Computed values

[HSE06 on r²SCAN+rVV10 geometries] slab model of the antipolar orthorhombic Pbca HfO2 (210) surface (free-standing, 3 cation layers), Miller indices referred to a 10.0 × 5.2 × 5.0 Å cell, clean surface (remark: not checked against measurements; it may have no barrier to the lower form; only metastable; the k-mesh can miss a band edge): ionization energy (IE) on the side with the higher vacuum energy = 5.91 eV, depth of the valence band maximum below the lower of the two surface vacuum levels = 5.89 eV, electron affinity χ on the side with the higher vacuum level = 1.75 eV, electron affinity (E_vac − EC), lower-E_vac surface = 1.73 eV, computed Eg (counting any surface states) = 4.16 eV
[r²SCAN+rVV10] free-standing ZrO2 slab (parent phase: tetragonal P42/nmc, orientation: (101), cation layers: 6), Miller indices referred to a 3.6 × 3.6 × 5.2 Å cell, clean surface (remark: the same calculation in HSE06 missed its lab check; the k-mesh can miss a band edge): IP (bulk VBM, average of both sides) = 7.57 eV
[one-shot HSE06 on r²SCAN+rVV10 orbitals and geometries] freestanding Hf0.5Zr0.5O2 membrane with (101) faces and 12 cation layers, derived from the polar oIII polymorph (Pca2_1), adsorbed OH⁻/H⁺ pairs at 1 per 37 Å² (anion on the positive face, cation on the negative), alternately stacked Hf and Zr planes, polar direction parallel to c (remark: this method missed its lab check; sensitive to the arrangement of H; the k-mesh can miss a band edge): ionization energy (IE) from the bulk VBM at the face with positive polarization charge = 7.08 eV, bulk-based ionization potential (IP) of the negative polar face = 6.66 eV